Calculated properties

With GFN1-xTB (tight binding), we obtain for ordered GaP0.875As0.125 in R3, #146 (-2% biaxial strain in the (0001) plane) a mean atomic volume of 20 Å³ per atom. Calculations on Al5PAs4 in R3m with DFT (PBEsol) yield a mean atomic volume of 22 Å³ per atom. With DFT (r2SCAN), we obtain for Ge4Si3C in Cm, #8 a mean atomic volume of 19 Å³ per atom. Calculations on Pb7S4Se3 in R-3m, #166 (R-3m order with 29% unlike pairs) with DFT (PBE) yield a mean atomic volume of 29 Å³ per atom.